First-principles data

hydrogen as an impurity at the asymmetrical 52.2° (3 -4 0)//(2 -11 10) boundary (Σ = 75) in b.c.c. tungsten, lowest configuration found in the search, areal density 2.66 solute atoms/nm²
functional: r²SCAN
shortest H-W distance: 1.89 Å
mean Bader charge of the H solute atoms: -0.46 e
mean Voronoi volume of the H solute atoms: 11.2 Å³